DFT results

compound & symmetry & method & result \\
\hline
Ti2Pd2SnGe & Pm & DFT-r2SCAN & electron occupation of the 3d subshell per titanium atom 2.8; Ti 3d-band center vs. VBM (occupied states) -1.68 eV; electron occupation of the 4d subshell per palladium atom 9.1; Pd 4d-band center vs. VBM (occupied states) -4.14 eV; electron occupation of the 5s subshell per tin atom 1.4; Sn 5s-band center vs. VBM (occupied states) -7.66 eV \\
tetragonal V2CrMn & P4/mmm & DFT-r2SCAN & 3d-projected local density of states at the Fermi level per eV per vanadium atom 0.55; 3d-projected local density of states at the Fermi level per eV per chromium atom 0.31; 3d-projected local density of states at the Fermi level per eV per manganese atom 0.36 \\
rhombohedral FrFeF6 & R-3m & DFT-HSE06 & maximum absolute site-projected moment within Fe spheres 2.56 μB \\
rhombohedral C12H24N3O12Sm & R3 & r2SCAN+rVV10 & VB1–VB2 splitting 0.00 eV \\
triclinic RbNa2Np2O7 & P-1 & r2SCAN+U & formation enthalpy -2.71 eV atom⁻¹ \\
Pt6Cu5B & Immm & DFT-r2SCAN & electric field gradient (EFG) Vzz at boron nuclei 0.76 ×10²¹ V/m²; quadrupole asymmetry parameter for boron 0.37; absolute value of the nuclear quadrupole coupling constant of boron 0.751 MHz; highest zero-field quadrupole resonance frequency of the B nuclei 0.384 MHz \\
triclinic La2CoRuO8 & P-1 & r2SCAN+U & electron occupation of the 5d subshell per lanthanum atom 1.1; La 5d-band center vs. VBM (occupied states) -3.11 eV; electron occupation of the 4f subshell per lanthanum atom 0.2; La 4f-band center vs. VBM (occupied states) -2.01 eV; electron occupation of the 3d subshell per cobalt atom 7.0; Co 3d-band center vs. VBM (occupied states) -3.45 eV \\
monoclinic TlAgHfS3 & P21/m & r2SCAN + spin-orbit coupling & hole-band spin splitting 0.00 meV; valence-band spin-splitting constant 0.00 eV Å; conduction-band spin splitting 0.00 meV; spin-splitting parameter α of the conduction band 0.00 eV Å \\
monoclinic Sr2CoO3Cl & P21/m & r2SCAN+U & electron occupation of the 3d subshell per cobalt atom 6.9; Co 3d-band center vs. VBM (occupied states) -4.51 eV; electron occupation of the 2p subshell per oxygen atom 5.2; O 2p-band center vs. VBM (occupied states) -2.24 eV; electron occupation of the 3p subshell per chlorine atom 5.7; Cl 3p-band center vs. VBM (occupied states) -2.96 eV \\
cubic ScPdZnGa & F-43m & DFT-r2SCAN & plasma frequency 4.84 eV; square root of the mean-square Fermi velocity 6.29 ×10⁵ m/s; ρ0 × λ 13.7 ×10⁻¹⁶ Ω m² \\
LaPdAlN & P4/nmm & DFT-r2SCAN & reflectance at 450 nm 26 %; reflectance at 550 nm 29 %; reflectance at 633 nm 32 %; reflectance at 650 nm 33 % \\
La3Hf2O4N3 & Imm2 & r2SCAN shifted to the HSE06 gap & direct absorption onset at α = 1 μm⁻¹ 2.93 eV; theoretical onset energy in excess of the band gap Eg 0.06 eV; direct absorption onset at α = 10 μm⁻¹ 3.74 eV; α_dir(589 nm) 0.00 per μm; limiting efficiency of a 0.5-micrometre-thick solar cell based on the direct absorption spectrum 5.0 % \\
rhombohedral Nd2Fe15Al2 & R-3m & DFT-r2SCAN & density of states at the Fermi energy 0.79 per eV per atom \\
hexagonal ZrTeS & P63mc & r2SCAN+rVV10 & avg. Bader vol. (Zr) 13.7 Å3; avg. Bader vol. (Te) 38.2 Å3; avg. Bader vol. (S) 29.8 Å3 \\
Li3PuS3 & R-3 & DFT-r2SCAN & effective mass of electrons 13.00 m₀ \\
orthorhombic SrPd5Si2 & Immm & DFT-r2SCAN & electron occupation of the 4d subshell per palladium atom 9.3; occupied Pd 4d band center relative to the Fermi level -3.49 eV; electron occupation of the 3p subshell per silicon atom 2.8; occupied Si 3p band center relative to the Fermi level -4.09 eV \\
Zr5GaSi3 & P63/mcm & DFT-r2SCAN & avg. Bader vol. (Zr) 15.3 Å3; avg. Bader vol. (Ga) 18.6 Å3; avg. Bader vol. (Si) 23.8 Å3 \\
BaPaAs2 & R-3m & r2SCAN+rVV10 & saturation magnetization 0.083 T; DOS spin polarization at EF 73 % \\
monoclinic SbAs2 & C2/m & r2SCAN+rVV10 & bulk resistivity times mean free path along the axis where the product is largest 586 ×10⁻¹⁶ Ω m² \\
hexagonal MgPdAu6 & P-6m2 & DFT-r2SCAN & interband ε2 at 0.5 eV 103; interband ε2 at 0.75 eV 28; interband ε2 at 1 eV 13; interband ε2 at 1.25 eV 13; interband ε2 at 1.5 eV 12; interband ε2 at 2 eV 10 \\
gammaII-Li2MnSiO4 & - & r2SCAN+U shifted to the HSE06 gap & direct absorption onset at α = 1 μm⁻¹ 5.28 eV; theoretical onset energy in excess of the band gap Eg 0.41 eV; direct absorption onset at α = 10 μm⁻¹ 6.47 eV; α_dir(589 nm) 0.00 per μm; limiting efficiency of a 0.5-micrometre-thick solar cell based on the direct absorption spectrum 0.0 % \\
Sr4Ag3Al & Pmm2 & DFT-r2SCAN & width of the hyperbolic region 0.00 eV; absorptive part ε2 of the interband dielectric function averaged from 800 to 2500 nm 31 \\
triclinic MnOs2O8 & P-1 & r2SCAN + spin-orbit coupling & magnetocrystalline anisotropy constant 1.25 MJ/m³; E_MAE 1.1 meV per magnetic atom \\
monoclinic Hf5TiC6 & C2/m & DFT-r2SCAN & 5d-projected local density of states at the Fermi level per eV per hafnium atom 0.077; 3d-projected local density of states at the Fermi level per eV per titanium atom 0.13; 2p-projected local density of states at the Fermi level per eV per carbon atom 0.15 \\